Calculated properties

formula, symmetry, theory, nearest-neighbour Pd–Te distance [Å], nearest-neighbour V–Te distance [Å]
palladium vanadium telluride Pd3VTe4, #215, r2SCAN+rVV10, 2.60, 2.64